amorphous SiO2 with 4.1 OH per nm², C atom (in a molecule with no bond to the surface; bonded to N and 3 C; one of 2 alike) of intact adsorbed SiH2(NHtBu)2, coverage 0.69 per nm²; HSE06 ΔSCF on r2SCAN+rVV10 geometries (remark: not checked against measurements; one small patch, and a learned potential made the glass; the surface is metastable, as it has a lower form); core-level C 1s binding-energy shift (relative to C bonded to N and 3 C in gaseous SiH2(NHtBu)2): -0.34 eV
4H-carborundum (P63mc), defect pair of substitutional O on the C site and substitutional As on the Si site, 4H polytype, charge +1, on the C site with 4 Si at 1.88 to 1.90 Å and the Si site with 4 C at 1.88 to 1.89 Å, atom: C with 3 Si at 1.85 to 1.90 Å and 1 As at 1.97 Å, 2.0 Å from the defect; PBEsol ΔSCF on r2SCAN geometries (remark: such values missed their lab check); C 1s XPS chemical shift vs. the equivalent site in the defect-free crystal: 0.58 eV; ΔEB(C 1s) relative to the perfect-crystal C site average: 0.56 eV
bare Ru(0001), C atom (bonded to 3 H and Si; one of 3 alike) of intact adsorbed SiMe3(NEt2), coverage 0.99 per nm²; RPBE ΔSCF on r2SCAN+rVV10 geometries (remark: not checked against measurements; the hole is probably overscreened in this small cell; a charge-transfer final state, so the main line may lie higher); core-level C 1s binding-energy shift (relative to C bonded to 3 H and Si in gaseous SiMe3(NEt2), after adding the adsorbate-free surface's work function): 0.40 eV
bare Mo(110) surface, C atom (bonded to H and 2 C, and to Mo of the surface; C-C 1.44 to 1.47 Å, C-surface Mo 2.15 Å) of intact adsorbed thiophene, coverage 0.89 per nm²; PBEsol ΔSCF on r2SCAN+rVV10 geometries (remark: not checked against measurements; at best metastable, as a reacted form is lower); core-level C 1s binding-energy shift (relative to C bonded to H and 2 C in gaseous thiophene, after adding the adsorbate-free surface's work function): -1.62 eV
bare Ir(111), C atom (bonded to 2 O and C) of intact adsorbed acetic acid, coverage 0.98 per nm²; RPBE ΔSCF on r2SCAN+rVV10 geometries (remark: not checked against measurements); work-function-corrected C 1s BE shift (adsorbate-free surface Φ added) relative to C bonded to 2 O and C in gas-phase AcOH: -2.13 eV
hydroxylated monoclinic ZrO2(-111), with 4.5 bridging OH per nm², C atom (bonded to 3 H and Si; one of 6 alike) of intact adsorbed SiMe3(NHSiMe3), coverage 0.75 per nm²; r2SCAN ΔSCF on r2SCAN+rVV10 geometries (remark: not checked against measurements; a bond of the surface opens); core-level C 1s binding-energy shift (relative to C bonded to 3 H and Si in gaseous SiMe3(NHSiMe3)): -0.41 eV; initial-state part of the C 1s shift (relative to C bonded to 3 H and Si in gaseous SiMe3(NHSiMe3)): 0.50 eV; final-state (screening) part of the C 1s shift (relative to C bonded to 3 H and Si in gaseous SiMe3(NHSiMe3)): -0.91 eV
Si(100)-(2×1):H,OH with one of each on every dimer and all OH along the same edge of the row, C atom (in C8H25N4Zr; bonded to 3 H and N; one of 8 alike) of reacted Zr(NMe2)4 (turned into C8H25N4Zr (with H from the slab, on O)), coverage 0.85 per nm²; HSE06 ΔSCF on r2SCAN+rVV10 geometries (remark: not checked against measurements; other products may be lower); ΔBE(C 1s) relative to C bound to 3 H and N in Zr(NMe2)4(g): -0.82 eV
clean amorphous InGaZnO4, C atom (bonded to 3 H and C) of intact adsorbed EtOH, coverage 0.86 per nm²; HSE06 ΔSCF on r2SCAN+rVV10 geometries (remark: not checked against measurements; one small patch, and a learned potential made the glass); core-level C 1s binding-energy shift (relative to C bonded to 3 H and C in gaseous EtOH): 0.17 eV
SiO2 on 4H-SiC(0001) and (000-1) (model 3), C atom (bonded to 4 Si at 1.90 to 1.96 Å; 1.9 Å from the defect's centre; 1.2 Å into the 4H-SiC from the interface at the Si face (0001) of 4H-SiC) at a Si dangling bond (backed by three C) (charge 0; spin moment 1 μB; 0.7 Å into the 4H-SiC from the interface at the Si face (0001) of 4H-SiC) in a stack; r2SCAN ΔSCF on HSE06 geometries (remark: atoms' shifts narrowly missed their lab check; one small model of the interface; the mean of any spin-split line); EB(C 1s) − ⟨EB⟩(C 1s inside defect-free 4H-SiC): 0.44 eV
amorphous HfO2 with 6.7 OH per nm², C atom (in C8H25HfN4; bonded to 3 H and N; one of 8 alike) of reacted Hf(NMe2)4 (turned into C8H25HfN4 (with H from the slab, on Hf and O)), coverage 0.84 per nm²; r2SCAN ΔSCF on r2SCAN+rVV10 geometries (remark: not checked against measurements; one small patch, and a learned potential made the glass; other products may be lower); C 1s XPS peak shift in binding energy, with C bonded to 3 H and one N in vapor-phase Hf(NMe2)4 set to zero: -0.67 eV; initial-state contribution to the C 1s core-level shift relative to C bonded to 3 H and N in gas-phase Hf(NMe2)4: 0.16 eV; final-state contribution to the C 1s binding energy shift relative to C bonded to 3 H and N in gas-phase Hf(NMe2)4: -0.83 eV
clean, distorted cubic TaN(100) surface, C atom (bonded to 3 H and C) of intact adsorbed acetic acid, coverage 0.65 per nm²; PBEsol ΔSCF on r2SCAN+rVV10 geometries (remark: not checked against measurements; the thin slab distorts; the surface is metastable, as it has a lower form; the slab is probably too thin, so it may be 0.4 eV off; at best metastable, as a reacted form is lower); work-function-corrected C 1s BE shift (adsorbate-free surface Φ added) relative to C bonded to 3 H and C in gas-phase AcOH: -2.30 eV
bare W(110), C atom (bonded to H, 2 C and Ru, and to W of the surface) of intact adsorbed RuCp2, coverage 0.88 per nm²; RPBE ΔSCF on r2SCAN+rVV10 geometries (remark: not checked against measurements; partly dissociated, with a bond stretched by over 18%); C 1s core-level shift relative to C bonded to H, 2 C and Ru in gas-phase RuCp2 (adsorbate-free surface's work function added): -0.72 eV
AlN(0001), with NH2 on three in four of the top Al atoms and NH3 on the rest, C atom (in C4HF5; bonded to 2 F and C) of reacted hexafluorobutadiene (split into C4HF5 (with H from the slab, on N) and F (with no bond to the surface)), coverage 1.00 per nm²; HSE06 ΔSCF on r2SCAN+rVV10 geometries (remark: not checked against measurements; the slab has an unscreened polarization field; other products may be lower); ΔEB(C 1s) relative to C coordinated by 2 F and one C in C4F6 gas: -2.84 eV
Al2O3 (amorphous, 7.2 surface OH per nm²), C atom (in a molecule with no bond to the surface; bonded to 2 C and S) of intact adsorbed PhSH, coverage 0.90 per nm²; r2SCAN ΔSCF on r2SCAN+rVV10 geometries (remark: not checked against measurements; one small patch, and a learned potential made the glass; the surface is metastable, as it has a lower form); core-level C 1s binding-energy shift (relative to C bonded to 2 C and S in gaseous PhSH): -0.13 eV; initial-state part of the C 1s shift (relative to C bonded to 2 C and S in gaseous PhSH): 0.71 eV; final-state (screening) part of the C 1s shift (relative to C bonded to 2 C and S in gaseous PhSH): -0.84 eV
bare Rh(111) surface, C atom (bonded to O and 2 C, and to Rh of the surface; C-O 1.36 Å, C-C 1.47 to 1.51 Å, C-surface Rh 2.16 Å) of intact adsorbed acetylacetone (enol), coverage 1.01 per nm²; RPBE ΔSCF on r2SCAN+rVV10 geometries (remark: not checked against measurements); core-level C 1s binding-energy shift (relative to C bonded to O and 2 C in gaseous Hacac, 1.25, 1.43 and 1.50 Å from its heavy neighbours, after adding the adsorbate-free surface's work function): -2.48 eV